CdPd₂La₂ [#127] was studied in rSCAN (remark: doubtful: it includes the strain energy of another functional's geometry), where its E_form equals -0.79 eV atom⁻¹. Within MACE-MPA-0 (machine-learned potential), PbCo₃Ti₃Si₂ [#189] is found to have an E_form of -0.48 eV atom⁻¹.